Calculated properties

| compound | space group | system | functional | remark | result |
|---|---|---|---|---|---|
| α-Al2O3 | #167 | substitutional C impurity at the O site next to a substitutional C impurity at the O site, charge -1, C1 symmetry, local vibrational mode: the 2nd highest of 2 | HSE06 at r²SCAN's lattice | its lab check passed, but had no case like this; may lie within the host's longitudinal optical band | harmonic vibrational wavenumber 919 cm^-1 |
| elementary step AlFI* + * → AlF* + I* on Al3Ta(110) with Al termination | - | - | harmonic transition-state theory on r²SCAN+rVV10//rev-vdW-DF2 | the same calculation in rev-vdW-DF2 missed its lab check on barriers; the saddle has no imaginary mode on a rigid slab | log10 of the rate constant of the forward reaction in s⁻¹ at 200 °C 6.1; log10 of the rate constant of the forward reaction in s⁻¹ at 300 °C 7.4; log10 of the rate constant of the forward reaction in s⁻¹ at 400 °C 8.3; log10 of the reverse reaction rate per site in s⁻¹ at unit coverages and 300 °C 11.6 |
| Ti3B4 | #71 | r2SCAN structure, axes a < b < c | HSE06 + Boltzmann transport with a constant relaxation time | the same calculation in r2SCAN missed its lab check on Hall coefficients for a constant mean free path; so anisotropic that a polycrystal's value can lie far from the mean | ordinary R_H (B ∥ a, B → 0, 295 K) 1.96 ×10⁻¹⁰ m³/C; weak-field ordinary Hall coefficient at 295 K with the magnetic field along the b axis 0.478 ×10⁻¹⁰ m³/C; weak-field ordinary Hall constant at 295 K for a c-axis field (positive if hole-like) -0.201 ×10⁻¹⁰ m³/C; ordinary ⟨R_H⟩ (295 K, B → 0, orientation average) 0.745 ×10⁻¹⁰ m³/C |
| otherwise clean Si(001)-(2×1) surface | - | reaction SnH2* → Sn* + H2(g) (elimination from an adsorbed fragment; the group's H leaves with one of its own H atoms) bridging neighbouring atoms of two dimers in one row (Si and Si), 2.36 nm² cell | r²SCAN+rVV10 | - | ZPVE correction to the activation barrier -0.10 eV |